Calculations on Zr<sub>2</sub>GeAsTe<sub>2</sub> (P-4m2) with r2SCAN+rVV10 yield a layer strain upon isolation from the bulk of -0.3 %, a bulk layer spacing d of 9.93 Å and a shortest interlayer contact distance d<sub>min</sub> of 4.08 Å. Calculations on the (0 0 1) Rb<sub>2</sub>LiLa(BO<sub>3</sub>)<sub>2</sub> surface (P2<sub>1</sub>/c) (outermost layer BO, subsurface Rb, from the bulk band edges) with HSE06 yield a conduction band minimum below the vacuum level of -0.31 eV. Calculations on aluminum at the zirconium position in ordered Hf<sub>0.5</sub>Zr<sub>0.5</sub>O<sub>2</sub> (Cmmm) with r2SCAN with HSE06 band edges yield an E<sub>ZPL</sub> (electron capture, initial charge 0) of 4.30 eV, a reorganisation energy λ for electron capture by a centre of charge 0 of 1.38 eV, an average vibrational quantum for electron capture by a centre of charge 0 of 51 meV, a lower-bound Huang-Rhys factor for capture of an electron by the defect with charge 0 of 26.8, a classical ΔE<sub>b</sub> for nonradiative electron capture at charge 0 of 1.56 eV and a luminescence band maximum for radiative capture of an electron by the defect with charge 0 of 2.93 eV. Calculations on the (10-10) Mg<sub>2</sub>CdO<sub>3</sub> surface (P-3m1) (outermost layer O (out of MgO), subsurface Mg (out of MgO) and CdO, from the bulk band edges) with r²SCAN yield a conduction band minimum below the vacuum level of 5.30 eV.